First-principles data

Crystal  System  Method  Remark  ¹⁷O quadrupole coupling constant (C_Q) [MHz]
amorphous InGaZnO4 (cooled at 3 K/ps)  O atom (bonded to 1 In and 2 Ga at 1.83 to 2.14 Å), defect-free, quenched sample 4  HSE06 on r2SCAN geometries  such values missed their lab check; a learned potential made the glass  6.39